Computed values

* MgSeO4 (Cmcm), on the lattice of MnSeO4: HSE calculated band gap 5.06 eV